- Mg2CaS3 (space group #164): PBEsol+D3 hole eff. mass (directional harmonic avg.) 0.500 m0
- Al3InP2Sb2 (space group #160): DFT (PBEsol) hole eff. mass (directional harmonic avg.) 0.211 m0, arithmetic mean of the Voigt and Reuss shear moduli 32.13 GPa, aggregate Young's modulus Y (VRH) 82.26 GPa, stiffness matrix element C11 110.7 GPa, stiffness matrix element C12 39.99 GPa
- Mo4S5Se2Te (space group #6), atomically thin sheet, 3-layer: r2SCAN+D3(BJ) hole eff. mass (directional harmonic avg.) 1.362 m0
- As2Se3 (arsenic triselenide) (space group #164), atomically thin sheet, 2-layer: r2SCAN+D3(BJ) hole eff. mass (directional harmonic avg.) 0.340 m0